Calculated properties

anatase TiO2, (001) film strained 50% of the way to the lattice of CaRuO3, space group I41/amd by DFT (PBEsol) (remark: not checked against measurements) → calculated bandgap 2.09 eV
Hf-doped layered hexagonal GaN with charge-compensating cation vacancies (Hf on 12.5%, vacancies on 4.17% of cation sites), layers held flat, stress-free, Ga40Hf6N48 SQS supercell, one configuration by DFT (PBEsol) (remark: the same calculation in HSE06 missed its lab check) → calculated bandgap (counting any defect levels) 1.45 eV
charge-compensated Ca-doped tetragonal HfO2 (P42/nmc) with Ca on 3.12% of cation sites and vacancies on 1.56% of O sites, lattice-matched to the polar phase's (111) plane under -3% biaxial strain, own minimum-energy orientation, cation disorder from a single Hf31CaO63 SQS by DFT (PBEsol) (remark: not checked against measurements; the tetragonal cell is distorted, and is tetragonal only on average) → calculated bandgap (counting any defect levels) 3.92 eV
monoclinic (P21/c) Hf0.5Zr0.5O2 with V on 12.5% of the cation sites and N on 6.25% of the anion sites, stress-free, one quasi-random Hf14Zr14V4O60N4 cell by HSE06 on r²SCAN+rVV10 geometries (remark: not checked against measurements) → calculated bandgap (counting any defect levels) 3.60 eV
zinc blende ZnO doped with 16.7% Cd on the cation sites, stress-free, Zn40Cd8O48 SQS supercell, one configuration by r2SCAN meta-GGA (remark: the same calculation in HSE06 missed its lab check) → calculated bandgap (counting any defect levels) 0.84 eV
parallel bilayer of PtS2 on H-MoTe2 in AbA BcA stacking, site letters run upward, cations lowercase and anions uppercase, layers constrained to equal in-plane lattice constants by optB86b-vdW (remark: not checked against measurements) → calculated bandgap 0.80 eV
scandium-doped Hf0.5Zr0.5O2, antipolar orthorhombic phase (Pbca), 6.25% of cation sites doped, 1.56% of oxygen sites vacant as compensation, lattice-matched to the polar phase's (111) plane under +3% biaxial strain, own minimum-energy orientation, cation disorder from a single Hf15Zr15Sc2O63 SQS by DFT-LDA (remark: not checked against measurements) → calculated bandgap (counting any defect levels) 3.63 eV
(La + Cl)-doped rutile TiO2 (8-f.u. cell, 1 Ti replaced with La, 1 O replaced with Cl), Imm2 symmetry, lowest in energy of the configurations tested, relaxed at zero stress by HSE06 on r²SCAN+rVV10 geometries (remark: not checked against measurements) → calculated bandgap 4.02 eV
zinc blende GaN with Sb on 8.33% of the cation sites, stress-free, one quasi-random Ga44Sb4N48 cell by HSE06 on r²SCAN+rVV10 geometries (remark: this method missed its lab check) → calculated bandgap (counting any defect levels) 0.89 eV
5-layer stack of WS2 in AbA CaC AcA CaC AcA stacking, stacking written from the bottom layer up, anion sites capitalized by HSE06 on r²SCAN+rVV10 geometries (remark: not checked against measurements) → calculated bandgap 1.69 eV
wurtzite AlN containing 16.7 at.% gadolinium relative to total cations, zero stress, single Al40Gd8N48 SQS, lowest-energy unconstrained switching path found, 48 f.u. reversed by HSE06 on r²SCAN+rVV10 geometries (remark: 4f levels left out) → calculated bandgap (at the transition state) 4.03 eV
rutile TiO2 with 1 Dy_Ti and 1 H_i per 8-f.u. cell, lowest-energy configuration found, zero stress, space group P1 by HSE06 on r²SCAN+rVV10 geometries (remark: not checked against measurements; 4f levels left out) → calculated bandgap 3.80 eV
wz-Al0.67Sc0.33N with O impurities on 12.5% of anion lattice sites, compensated by vacancies on 4.17% of cation lattice sites, stress-free, Al30Sc16N42O6 SQS supercell, one configuration by DFT (PBEsol) (remark: the same calculation in HSE06 missed its lab check) → calculated bandgap (counting any defect levels) 3.12 eV
polar orthorhombic (Pca21) Hf0.5Zr0.5O2 with Gd on 3.12% of the cation sites, Sc on 3.12% of the cation sites and compensating vacancies on 1.56% of the O sites, stress-free, one quasi-random Hf15Zr15GdScO63 cell by HSE06 on r²SCAN+rVV10 geometries (remark: not checked against measurements; 4f levels left out) → calculated bandgap (counting any defect levels) 4.83 eV
monoclinic (P21/c) Hf0.5Zr0.5O2 with La on 3.12% of cation sites and F on 1.56% of anion sites, stress-free, Zr16Hf15LaO63F SQS supercell, one configuration by HSE06 hybrid DFT (remark: not checked against measurements) → calculated bandgap (counting any defect levels) 5.47 eV
lead-doped ZrO2, antipolar orthorhombic phase (Pbca), 6.25% of cation sites doped, 3.12% of oxygen sites vacant as compensation, stress-free, Zr30Pb2O62 SQS supercell, one configuration by DFT-LDA (remark: not checked against measurements) → calculated bandgap (counting any defect levels) 2.84 eV
zinc-blende-type AlN alloyed with Ca and Zr at cation fractions of 4.17% and 4.17%, respectively, stress-free, Al44Ca2Zr2N48 SQS supercell, one configuration by r2SCAN meta-GGA (remark: the same calculation in HSE06 missed its lab check) → calculated bandgap (counting any defect levels) 2.51 eV
perovskite SrTiO3, (110) film clamped to the lattice of BaSnO3, space group Cc by DFT (PBEsol) (remark: not checked against measurements) → calculated bandgap 2.58 eV
layered hexagonal Al0.75Sc0.25N doped with 8.33 cat% Ga, held flat, epitaxially strained to the (0001) plane of the wurtzite phase at +3% biaxial strain, single Al32Sc12Ga4N48 SQS by DFT (PBEsol) (remark: the same calculation in HSE06 missed its lab check) → calculated bandgap (counting any defect levels) 1.75 eV
wurtzite AlN containing 41.7 at.% scandium relative to total cations, (0001) film, equibiaxial strain 0%, one SQS realization, cell contents Al28Sc20N48 by HSE06 on r²SCAN+rVV10 geometries (remark: this method missed its lab check) → calculated bandgap (counting any defect levels) 4.43 eV
(Ca, Ti) co-doped layered hexagonal AlN with 4.17% Ca and 4.17% Ti on the cation sites, layers held flat, stress-free, Al44Ca2Ti2N48 SQS supercell, one configuration by HSE06 on r²SCAN+rVV10 geometries (remark: this method missed its lab check) → calculated bandgap (counting any defect levels) 2.93 eV
tetragonal (P42/nmc) Hf0.5Zr0.5O2 co-doped with Y on 12.5% and Ce on 6.25% of the cation sites, with compensating vacancies on 3.12% of the O sites, stress-free, Hf13Zr13Y4Ce2O62 SQS supercell, one configuration by HSE06 hybrid DFT (remark: not checked against measurements; the tetragonal cell is distorted, and is tetragonal only on average; nearer to cubic than to tetragonal) → calculated bandgap (counting any defect levels) 3.94 eV
polar orthorhombic (Pca21) HfO2 with uncompensated vacancies on 6.25% of the O sites, stress-free, Hf32O60 cell, uniform polarization reversal through the tetragonal structure by HSE06 on r²SCAN+rVV10 geometries → calculated bandgap (at the transition state) 1.35 eV
wurtzite Al0.75Sc0.25N with 4.17% of the anions replaced by P, stress-free, Al36Sc12P2N46 SQS supercell, one configuration by DFT-LDA (remark: the same calculation in HSE06 missed its lab check) → calculated bandgap (counting any defect levels) 2.62 eV